Simulation summary

formula & symmetry & theory & result \\
\hline
Mo2Ca3Si3O12 & Ia-3d & r²SCAN+U & mean Bader charge (Ca) 1.63 e; mean Bader charge (Mo) 2.01 e; mean Bader charge (Si) 3.30 e; mean Bader charge (O) -1.57 e \\
CH5Br3SZn & P1 & r²SCAN+rVV10 & mean Bader charge (Zn) 1.01 e; mean Bader charge (C) -0.16 e; mean Bader charge (H) 0.13 e; mean Bader charge (S) 0.24 e; mean Bader charge (Br) -0.58 e \\
C18H20Br2N4O6 & P-1 & r²SCAN+rVV10 & mean Bader charge (C) 0.52 e; mean Bader charge (H) 0.18 e; mean Bader charge (O) -1.25 e; mean Bader charge (N) -1.34 e; mean Bader charge (Br) -0.05 e \\
K2Cd(SeO4)2·2H2O & P-1 & DFT (r2SCAN) & mean Bader charge (K) 0.89 e; mean Bader charge (Cd) 1.44 e; mean Bader charge (H) 0.64 e; mean Bader charge (Se) 2.96 e; mean Bader charge (O) -1.17 e \\
NbHgI6 & C2/m & r²SCAN+rVV10 & mean Bader charge (Hg) 0.45 e; mean Bader charge (Nb) 1.68 e; mean Bader charge (I) -0.36 e \\
TaNb14Pt & Cmmm & DFT (r2SCAN) & mean Bader charge (Ta) -0.04 e; mean Bader charge (Nb) 0.14 e; mean Bader charge (Pt) -1.86 e \\
AgLaBaS3 & Pnma & r²SCAN+rVV10 & mean Bader charge (Ag) 0.22 e; mean Bader charge (Ba) 1.50 e; mean Bader charge (La) 1.89 e; mean Bader charge (S) -1.20 e \\
Na10O3Br4 & I4/mmm & DFT (r2SCAN) & mean Bader charge (Na) 0.85 e; mean Bader charge (O) -1.61 e; mean Bader charge (Br) -0.91 e \\
Y6SbTe5 & C2/m & r²SCAN+rVV10 & mean Bader charge (Y) 1.65 e; mean Bader charge (Sb) -1.99 e; mean Bader charge (Te) -1.58 e \\
Ir3CoLa2Si4 & P-4m2 & DFT (r2SCAN) & mean Bader charge (La) 1.60 e; mean Bader charge (Co) -0.20 e; mean Bader charge (Ir) -1.91 e; mean Bader charge (Si) 0.68 e \\
CuGaAl & P42/mmc & DFT (r2SCAN) & mean Bader charge (Cu) -1.65 e; mean Bader charge (Ga) 0.07 e; mean Bader charge (Al) 1.58 e \\
Sn3CuPd12 & P4/mmm & DFT (r2SCAN) & mean Bader charge (Pd) -0.25 e; mean Bader charge (Cu) 0.30 e; mean Bader charge (Sn) 0.89 e \\
Ti2Ni4GaAl & P-3m1 & DFT (r2SCAN) & mean Bader charge (Ti) 1.48 e; mean Bader charge (Ni) -1.21 e; mean Bader charge (Ga) 0.08 e; mean Bader charge (Al) 1.79 e \\
AuBa2 & Pbca & DFT (r2SCAN) & mean Bader charge (Ba) 0.93 e; mean Bader charge (Au) -1.87 e \\
ZnAg4 & R-3m & DFT (r2SCAN) & mean Bader charge (Ag) -0.05 e; mean Bader charge (Zn) 0.22 e \\
AgPd2Ba4 & Cm & DFT (r2SCAN) & mean Bader charge (Ba) 1.02 e; mean Bader charge (Pd) -1.46 e; mean Bader charge (Ag) -1.17 e \\
PtY6S5 & C2/m & DFT (r2SCAN) & mean Bader charge (Y) 1.78 e; mean Bader charge (Pt) -2.48 e; mean Bader charge (S) -1.64 e \\
TaNb3Mn8 & P1 & DFT (r2SCAN) & mean Bader charge (Ta) 0.55 e; mean Bader charge (Nb) 0.67 e; mean Bader charge (Mn) -0.32 e \\
Ti2ZrAs & Cmcm & DFT (r2SCAN) & mean Bader charge (Zr) 0.86 e; mean Bader charge (Ti) 0.59 e; mean Bader charge (As) -2.03 e \\
AlCo8Ta3 & P3m1 & DFT (r2SCAN) & mean Bader charge (Ta) 0.95 e; mean Bader charge (Co) -0.51 e; mean Bader charge (Al) 1.23 e \\
C16H18Cs2N4O12V2 & P-1 & r²SCAN+rVV10 & mean Bader charge (Cs) 0.92 e; mean Bader charge (V) 2.21 e; mean Bader charge (C) 0.32 e; mean Bader charge (O) -1.14 e; mean Bader charge (N) -0.88 e; mean Bader charge (H) 0.33 e \\
CaTe2 & I4/mcm & r²SCAN+rVV10 & mean Bader charge (Ca) 1.46 e; mean Bader charge (Te) -0.73 e \\
PdPtGe2 & P21/m & DFT (r2SCAN) & mean Bader charge (Pd) -0.30 e; mean Bader charge (Pt) -0.71 e; mean Bader charge (Ge) 0.50 e \\
ZnLa2Sb & Amm2 & r²SCAN+rVV10 & mean Bader charge (La) 1.23 e; mean Bader charge (Zn) -0.93 e; mean Bader charge (Sb) -1.52 e \\